DFT results

hydroxylated monoclinic HfO2(-111), with 2.3 terminal OH and 2.3 bridging OH per nm², surface Hf atom (bonded to 6 O, and to N of the adsorbate; 1.8 Å below the adsorbate-free surface's top heavy atom; one of 2 alike) beside reacted Sn(NMe2)4 (turned into C8H25N4Sn (with H from the slab, on Hf and O)), coverage 0.76 per nm² | r2SCAN+rVV10 (remark: other products may be lower) | shortest bond length Hf-O: 2.07 Å | longest bond length Hf-O: 2.26 Å | bond length Hf-N (to the adsorbate): 2.56 Å